- SiH₂I₂* → SiHI₂* + H* on NbSi₂(101̄2), Si-terminated, 3.9 N(CH₃)₂ nm⁻² precoverage, surface cell area 1.53 nm²: harmonic transition-state theory on rev-vdW-DF2 (remark: this method missed its lab check on clean surfaces' barriers; the surface itself rearranges; the layer rearranges into a higher form than its reference, and a lower one may exist; any barrier to entering the layer is left out; only an estimate, as no saddle converged) log₁₀ of the reaction probability per gas-surface collision at 300 °C, without blocking by the layer -6.0
- the reaction Si3H8* → SiH3SiH2SiH2* + H* on Si-terminated C54-TiSi2(111) precovered with 8.8 Br per nm², 1.36 nm² cell: harmonic transition-state theory on optB88-vdW//rev-vdW-DF2 (remark: the same calculation in rev-vdW-DF2 missed its lab check on clean surfaces' barriers; the layer has a lower arrangement that the search missed; the surface itself rearranges; counts from the reactant's rearranged layer; the top may be too high, as its layer is in a higher form than the reactant's; the search may have missed a lower arrangement of the layer; may include a further rebuilding of the surface; the layer is metastable) log₁₀ of the reaction probability per gas-surface collision at 300 °C, without blocking by the layer -20.8
- reaction HCOOH* → HCOO* + H* on Ru(101̄5) precovered with 2.2 TMM per nm², 1.35 nm² cell, tmm: trimethylenemethane: harmonic transition-state theory on r²SCAN+rVV10//rev-vdW-DF2 (remark: the same calculation in rev-vdW-DF2 missed its lab check on clean surfaces' barriers; the layer has a lower arrangement that the search missed; the barrier may be too high, as the path starts above the reactants' lowest state; counts from the reactant's rearranged layer; the top may be too high, as its layer is in a higher form than the reactant's; the search may have missed a lower arrangement of the layer; any barrier to entering the layer is left out) log₁₀ of the reaction probability per gas-surface collision at 300 °C, without blocking by the layer 0.0
- the reaction CoCp(CO)2* → Co(cyclo[CCHCHCHCH])(CO)2* + H* on Si-terminated CoSi2(111) precovered with 5.4 CH3 per nm², 1.49 nm² cell: harmonic transition-state theory on RPBE//rev-vdW-DF2 (remark: the surface itself rearranges; may be too fast, as any rise to the separated fragments isn't counted) log₁₀ of the reaction probability per gas-surface collision at 300 °C, without blocking by the layer -18.7
- the reaction MoCl5* → MoCl4* + Cl* on Mo(110) precovered with 5.3 CO per nm², 1.12 nm² cell: harmonic transition-state theory on RPBE//rev-vdW-DF2 (remark: any barrier to entering the layer is left out; may be too fast, as any rise to the separated fragments isn't counted) log₁₀ of the reaction probability per gas-surface collision at 300 °C, without blocking by the layer 0.0
- acac loss from adsorbed Ir(acac)(CO)₂, giving Ir(CO)₂* and acac*, over Ir(211) at a precoverage of 7.7 NH per nm², 1.82 nm² cell, acac: acetylacetonate: harmonic transition-state theory on optB88-vdW//rev-vdW-DF2 (remark: the same calculation in rev-vdW-DF2 missed its lab check on clean surfaces' barriers; may be too fast, as any rise to the separated fragments isn't counted) log₁₀ of the reaction probability per gas-surface collision at 300 °C, without blocking by the layer 0.0
- reaction Al(CH3)3* → Al(CH3)2* + CH3* on Al-terminated θ-CuAl2(001) precovered with 3.8 (Cp) per nm², surface cell area 1.83 nm²: harmonic transition-state theory on RPBE//rev-vdW-DF2 (remark: the barrier may be far too high, as the path may not begin at the reactant's lowest pose; the surface itself rearranges; the layer rearranges into a higher form than its reference, and a lower one may exist; the search may have missed a lower arrangement of the layer) log₁₀ of the reaction probability per gas-surface collision at 300 °C, without blocking by the layer -26.1
- reaction Rh(EtCp)(chd)* → Rh(EtCp)* + chd* on Rh(111) precovered with 1.3 (EtCp) per nm², 1.57 nm² cell, chd: 1,3-cyclohexadiene: harmonic transition-state theory on RPBE//rev-vdW-DF2 (remark: a lower path may have been missed; only an estimate, as no saddle converged; may be too fast, as any rise to the separated fragments isn't counted) log₁₀ of the reaction probability per gas-surface collision at 300 °C, without blocking by the layer -43.8
- Co(CH₂CHCH₂)(CO)₃* → Co(CO)₃* + CH₂CHCH₂* step on a mixed Co/Si-terminated CoSi(100) slab carrying 2.6 co-adsorbed N(CH₃)₂ per nm², surface cell area 1.56 nm²: harmonic transition-state theory on rev-vdW-DF2 (remark: this method missed its lab check on clean surfaces' barriers; the path may rise further; only an estimate, as no saddle converged; may be too fast, as any rise to the separated fragments isn't counted; further bonds break past the saddle) log₁₀ of the reaction probability per gas-surface collision at 300 °C, without blocking by the layer 0.0
- reaction WF₆* → WF₅* + F* on Si-terminated tetragonal WSi₂(112) precovered with 3.2 N(CH₃)₂ per nm², surface cell area 1.24 nm²: harmonic transition-state theory on r²SCAN+rVV10//rev-vdW-DF2 (remark: the same calculation in rev-vdW-DF2 missed its lab check on clean surfaces' barriers; any barrier to entering the layer is left out; may be too fast, as any rise to the separated fragments isn't counted) log₁₀ of the reaction probability per gas-surface collision at 300 °C, without blocking by the layer 0.0
- the reaction Al(CH3)3* → Al(CH3)2* + CH3* on Al/Ni-terminated NiAl(110) precovered with 2.4 dmap per nm², 1.64 nm² cell, dmap: 1-dimethylamino-2-propoxide: harmonic transition-state theory on RPBE//rev-vdW-DF2 (remark: the layer has a lower arrangement that the search missed; the saddle has no imaginary mode on a rigid slab; any barrier to entering the layer is left out) log₁₀ of the reaction probability per gas-surface collision at 300 °C, without blocking by the layer -18.5
- decomposition of Si₃H₈* to SiH₃SiHSiH₃* + H* over silicon-terminated tetragonal MoSi₂(112) with preadsorbed fluorine (14.5 atoms/nm²), surface cell area 1.24 nm²: harmonic transition-state theory on r²SCAN+rVV10//rev-vdW-DF2 (remark: the same calculation in rev-vdW-DF2 missed its lab check on clean surfaces' barriers; the layer has a lower arrangement that the search missed; the surface itself rearranges; counts from the reactant's rearranged layer; may include a further rebuilding of the surface) log₁₀ of the reaction probability per gas-surface collision at 300 °C, without blocking by the layer -10.9
- the reaction NiCp(NO)* → Ni(NO)* + (Cp)* on Si-terminated NiSi2(111) precovered with 7.8 Cl per nm², 1.15 nm² cell: harmonic transition-state theory on rev-vdW-DF2 (remark: this method missed its lab check on clean surfaces' barriers; the surface itself rearranges; the layer rearranges into a higher form than its reference, and a lower one may exist; any barrier to entering the layer is left out; only an estimate, as no saddle converged; may be too fast, as any rise to the separated fragments isn't counted) log₁₀ of the reaction probability per gas-surface collision at 300 °C, without blocking by the layer -12.7
- reaction Ru(EtCp)2* → Ru(cyclo[C(CHCH3)CHCHCHCH])(EtCp)* + H* on Al-terminated RuAl(100) precovered with 2.5 CH3 per nm², surface cell area 1.61 nm²: harmonic transition-state theory on rev-vdW-DF2 (remark: this method missed its lab check on clean surfaces' barriers; any barrier to entering the layer is left out; may be too fast, as any rise to the separated fragments isn't counted) log₁₀ of the reaction probability per gas-surface collision at 300 °C, without blocking by the layer -6.3
- SiH₂I₂* → SiHI₂* + H* step on NiSi(111) with Ni/Si termination and a dmap precoverage of 1.9 nm⁻², 1.54 nm² cell, dmap: 1-dimethylamino-2-propoxide: harmonic transition-state theory on RPBE//rev-vdW-DF2 (remark: the layer has a lower arrangement that the search missed) log₁₀ of the reaction probability per gas-surface collision at 300 °C, without blocking by the layer -6.5
- the reaction SiH3Cl* → SiH2Cl* + H* on Si-terminated TaSi2(10-12) precovered with 7.9 CH3 per nm², 1.53 nm² cell: harmonic transition-state theory on rev-vdW-DF2 (remark: this method missed its lab check on clean surfaces' barriers; the layer has a lower arrangement that the search missed; the surface itself rearranges; any barrier to entering the layer is left out) log₁₀ of the reaction probability per gas-surface collision at 300 °C, without blocking by the layer -1.4
- reaction Si2H6* → SiH3SiH2* + H* on Si-terminated PtSi(011) (axes b < a < c) precovered with 3.8 CH3 per nm², surface cell area 1.58 nm²: harmonic transition-state theory on RPBE//rev-vdW-DF2 (remark: any barrier to entering the layer is left out) log₁₀ of the reaction probability per gas-surface collision at 300 °C, without blocking by the layer -8.4
- the reaction ScCp3* → ScCp2* + (Cp)* on Al/Sc-terminated Al3Sc(111) precovered with 10.3 Sc per nm², 2.03 nm² cell: harmonic transition-state theory on r²SCAN+rVV10//rev-vdW-DF2 (remark: the same calculation in rev-vdW-DF2 missed its lab check on clean surfaces' barriers; may include the slab's own magnetism; the program warned about an electronic state; only an estimate, as no saddle converged; may be too fast, as any rise to the separated fragments isn't counted) log10 of the probability of reaction per surface impingement from the gas at 300 °C 0.0
- the reaction MoF5* → MoF4* + F* on Si-terminated Mo3Si(110) precovered with 14.8 F per nm², 1.35 nm² cell: harmonic transition-state theory on rev-vdW-DF2 (remark: this method missed its lab check on clean surfaces' barriers; the layer has a lower arrangement that the search missed; the surface itself rearranges; the layer rearranges into a higher form than its reference, and a lower one may exist; may include a further rebuilding of the surface; only an estimate, as no saddle converged; may be too fast, as any rise to the separated fragments isn't counted) log₁₀ of the reaction probability per gas-surface collision at 300 °C, without blocking by the layer -13.9